Computed values

DFT (r2SCAN) predicts that wurtzite AlP in P63mc has a density of 2.348 g/cm3, a nearest-neighbor distance averaged over all atoms of 2.367 Å, a lattice parameter a of 3.862 Å, a unit-cell parameter c of 6.345 Å and an average nearest-neighbor distance at the 4-coordinate Al site of 2.370 Å. When AlP (cubic, F-43m) is measured, the density is 2.4 g/cm³ (300 K).

DFT-PBEsol predicts that Ba2CaHf3O9 in Cmmm has a density of 7.816 g/cm3, a nearest-neighbor distance averaged over all atoms of 2.223 Å, a lattice parameter a of 5.849 Å, a cell length b of 17.49 Å, a unit-cell parameter c of 4.130 Å and an average nearest-neighbor distance at the 6-coordinate Hf site of 2.065 Å.

rev-vdW-DF2 predicts that Ge2Pb5C5 in P3m1 has a density of 9.085 g/cm3, a nearest-neighbor distance averaged over all atoms of 2.358 Å, a lattice parameter a of 3.221 Å, a unit-cell parameter c of 25.25 Å and an average distance from the Pb site to the atoms in its nearest-neighbour shell of 2.996 Å.

DFT-PBEsol gives YAlO3 in R-3c (at 2.5 GPa) a density of 5.483 g/cm3, a nearest-neighbor distance averaged over all atoms of 1.948 Å and an average nearest-neighbor distance at the 6-coordinate Y site of 2.417 Å. Measurements on YAlO3 (perovskite, Pnma) at ambient pressure find a density of 5.37 g/cm³ (single crystal).